Simulation summary

At the SevenNet-l3i5 (machine-learned potential) level, Ni4CuAu [P-3m1] (superlattice with 1/1 periodicity) shows a bulk modulus B0 of 135 GPa.
According to SevenNet-0 (machine-learned potential), ZrVCN [Pmma] has a VRH shear modulus G of 100.7 GPa, a polycrystalline Young's modulus (Hill) of 269.4 GPa, a Γ-point frequency of the computational cell's topmost phonon branch of 753.8 cm^-1, a Poisson's ratio (Voigt–Reuss–Hill average) of 0.337, an isotropic aggregate VP of 7.964 km/s and a speed of sound (shear waves, polycrystal) of 3.948 km/s.
According to PBEsol, VPdPt [Pmmn] (superlattice with 2/2 periodicity) has a Debye temperature from elastic constants of 390.9 K.
According to HSE06, CaMgPb2P4 [I-4] (1 + 1 superlattice) has an enthalpy of formation of -0.21 eV per atom.
According to r2SCAN, Mg2RuIrZn2 [Amm2] (superlattice with 1/1 periodicity) (remark: doubtful: it includes the strain energy of another functional's geometry) has an enthalpy of formation of -0.20 eV per atom.
At the SOGGA level, GdLuCu2Si2 [P-3m1] (superlattice with 1/1 periodicity) shows a total magnetic moment per atom of 1.18 μ_B/atom.
At the HSE06 level, a freestanding sheet of In2O (180°-twisted bilayer, In-on-In stacking) (remark: doubtful: this k-mesh is coarse for a metal) shows a vacuum work function of 4.22 eV.
At the SevenNet-l3i5 (machine-learned potential) level, Mg2ZrTiO6 [R3] (superlattice with 1/1 periodicity) shows a VRH shear modulus G of 71.82 GPa, a polycrystalline Young's modulus (Hill) of 186.7 GPa, a Γ-point frequency of the computational cell's topmost phonon branch of 731.4 cm^-1, a Poisson's ratio (Voigt–Reuss–Hill average) of 0.300, an isotropic aggregate VP of 7.719 km/s and a speed of sound (shear waves, polycrystal) of 4.129 km/s.
At the ωB97X level, PbMgSnSe3 [P3m1] shows a theoretical electronic band gap of 4.37 eV.
According to PBEsol, MnCo3Ga2 [Cmmm] has a total magnetic moment per atom of 0.71 μ_B/atom.
At the HSEsol level, Mn2CoRhZn4 [P4/mmm] (1 + 1 superlattice) shows a theoretical electronic band gap of 0.00 eV.
At the LDA level, Ti5Cr [P-62m] shows a density of states within about 0.4 eV of the Fermi energy of 1.637 states/eV per atom, a spin polarization around the Fermi energy of 12.68 % and a largest local magnetic moment (spin contribution) of 1.621 μB.